{"compound": "Cl-for-S substitution in a freestanding 1T-phase PtS₂ monolayer", "method": "HSE06 hybrid DFT", "remark": "such sites, shapes and spins missed their lab check", "distance from the Cl atom to its nearest neighbour, Pt (charge -1) [Å]": 2.38, "Bader charge of the Cl atom (charge -1) [e]": -0.45}